Crystal  Case  Method  Computed band gap [eV]
rhombohedral perovskite potassium niobate  +1.5% shear strain between [11-20] and [1-100]  r²SCAN+D3(BJ)-ATM  2.63